First-principles data

Q: What does optB88-vdW//rev-vdW-DF2 give for the reaction Mo((CH3)3CN)2(N(CH3)2)2* → Mo((CH3)3CN)2(N(CH3)2)* + N(CH3)2* on Mo(110) precovered with 9.1 NH per nm² (in-plane cell area 1.75 nm²) (remark: the same calculation in rev-vdW-DF2 missed its lab check on clean surfaces' barriers; the layer rearranges into a higher form than its reference, and a lower one may exist)?
A: The saddle-point energy with respect to the gaseous reactant is -0.35 eV.

Q: What does r2SCAN+rVV10//rev-vdW-DF2 give for the reaction Cu(hfac)2* → Cu(hfac)* + hfac* on Al-terminated θ-CuAl2(001) precovered with 1.1 hfac per nm² (1.83 nm² cell, hfac: hexafluoroacetylacetonate) (remark: the same calculation in rev-vdW-DF2 missed its lab check on clean surfaces' barriers; the layer rearranges into a higher form than its reference, and a lower one may exist; only an estimate, as no saddle converged)?
A: The saddle-point energy with respect to the gaseous reactant is -6.17 eV and the transition-state destabilisation relative to the clean surface, both energies referenced to the gas (positive = less stable) is -0.21 eV.

Task: estimate the RPBE//rev-vdW-DF2 result for the splitting of surface-bound C2H2 into 2 surface-bound CH fragments on iridium(111) with a pre-existing silicon coverage of 16.5 atoms per nm² (in-plane cell area 1.03 nm²) (remark: the layer has a lower arrangement that the search missed; the surface itself rearranges; the layer is metastable).
Answer: saddle-point energy with respect to the gaseous reactant -0.73 eV

Task: estimate the rev-vdW-DF2 result for the reaction Ru(C6H6)(chd)* → Ru(chd)* + C6H6* on Ru(0001) precovered with 5.0 O per nm² (1.59 nm² cell, chd: 1,3-cyclohexadiene) (remark: this method missed its lab check on clean surfaces' barriers; any barrier to entering the layer is left out; DFT didn't follow the whole path; the saddle is mainly another motion than the bond's breaking).
Answer: saddle-point energy with respect to the gaseous reactant -0.37 eV

Q: What does rev-vdW-DF2 give for splitting of RhCl(CO)2* into RhCl(CO)* and CO* on the (111) face of rhodium with preadsorbed silicon at 9.9 × 10¹⁴ cm⁻² (in-plane cell area 1.01 nm²) (remark: this method missed its lab check on clean surfaces' barriers)?
A: The saddle-point energy with respect to the gaseous reactant is -2.69 eV and the transition-state destabilisation relative to the clean surface, both energies referenced to the gas (positive = less stable) is 0.59 eV.

Q: What does r2SCAN+rVV10//rev-vdW-DF2 give for the reaction iPr-dad* → CH3CH(CH3)NCHCHNC(CH3)CH3* + H* on Ni/Si-terminated NiSi(111) (iPr-dad: 1,4-diisopropyl-1,4-diazabutadiene) (remark: the same calculation in rev-vdW-DF2 missed its lab check)?
A: The saddle-point energy with respect to the gaseous reactant is -2.51 eV.

Task: estimate the RPBE//rev-vdW-DF2 result for the dissociation of adsorbed C2H6 into adsorbed C2H5 and H on the Co/Si-terminated CoSi2(110) surface.
Answer: saddle-point energy with respect to the gaseous reactant 1.28 eV

Task: estimate the RPBE//rev-vdW-DF2 result for the reaction SiClI3* → SiClI2* + I* on Si-terminated tetragonal MoSi2(112) (remark: the saddle is mainly another motion than the bond's breaking; further bonds break past the saddle).
Answer: saddle-point energy with respect to the gaseous reactant -0.50 eV